When extra O atom at an interstitial site near the amorphous HfO₂/amorphous In₃GaZn₂O₈ interface (1.0 Å inside amorphous HfO₂ from interface 1, 2×Hf + 1×O + 1×Zn bonding in charge state +2, 1×Hf + 1×In + 1×Zn in charge state -2) is calculated with HISS (remark: one site in one model; the glass itself may hold the carrier; includes a wider rearrangement of the stack; the defect moves or rebonds away from this site; not converged with the cell's size; the same calculation in HSE06 missed its lab check), the (+2/+1) charge transition level above the VBM of amorphous In₃GaZn₂O₈ is 0.59 eV.
When near-interface N_O in an a-Al₂O₃/a-In₃GaZn₂O₈ stack (at a depth of 2.4 Å in amorphous In₃GaZn₂O₈ from interface 1) is calculated with HSE06 (remark: one site in one model; the glass itself may hold the carrier; includes a wider rearrangement of the stack; its depth differs with its charge; this method missed its lab check), the (+5/0) charge transition level above the VBM of amorphous In₃GaZn₂O₈ is 1.87 eV.